DFT results

In the lab, ZnS (F-43m) shows a band gap of 3.6 eV (sphalerite).
Q: What does r2SCAN+rVV10 give for zinc blende ZnS?
A: The calculated min. direct gap is 2.741 eV.

Q: What does revPBE give for YSc2InN4 (space group I4/mmm) (+2.25% uniaxial strain along [100])?
A: The calculated min. direct gap is 0.694 eV.

Q: What does PBE0@PBE give for orthorhombic ZrSi2O6 (space group No. 21) (+3% isotropic strain within the (001) plane)?
A: The calculated min. direct gap is 7.658 eV.

Q: What does DFT-HSE06 give for monoclinic LiScAs2O7 (space group No. 5)?
A: The calculated min. direct gap is 5.428 eV.

Task: estimate the DFT-HSE06 result for HfTiSi2O8 (space group I-4m2) (on the lattice of HfZrSi2O8).
Answer: calculated min. direct gap 3.949 eV

Task: estimate the mBJ result for rhombohedral LiPF6 (space group No. 148) (+1% isotropic strain within the (0001) plane).
Answer: calculated min. direct gap 11.11 eV

Q: What does HSE06@PBE give for InGa2Al2As5 (space group Imm2)?
A: The calculated min. direct gap is 1.143 eV.

Task: estimate the HSE06@PBE result for trigonal Zr2Sn2S7Se (space group No. 156) (at 2 GPa).
Answer: calculated min. direct gap 2.148 eV